Computed values

Formula, Symmetry, Theory, Computed Eg (direct) [eV]
calcium diiodide (CaI₂), P-3m1, HSE06, 5.20
Pb₃CaBr₈, R-3m, HSE06, 3.45
fergusonite lutetium orthotantalate, C2/c, HSE06, 5.88
LuHI₂, R3m, HSE06, 4.06